Ir(C2H4)2Cp adsorbed on Ir(111) precovered with 5.0 O per nm², 1.61 nm² cell by rev-vdW-DF2 -> nearest surface Ir distance from adsorbate C 2.28 Å, maximum Ir–C bond distance in the adsorbate 2.37 Å, longest C-C bond length in the adsorbate 1.48 Å